At the r2SCAN meta-GGA level, Mg$_4$ZnS$_2$Se$_3$ in Imm2 ((001)-plane biaxial strain: +0.75%) shows a lowest ω$_{opt}$(Γ) (< 0 if imaginary) of 54.52 cm^-1, an average electronic part of the relative permittivity of 4.390 and a direction-averaged n(0) of 2.095.
According to r2SCAN meta-GGA, Ca2La4CoNi3 in Cm (+2% biaxial strain in the (001) plane, other dimensions held) has a lowest ω$_{opt}$(Γ) (< 0 if imaginary) of 39.34 cm^-1.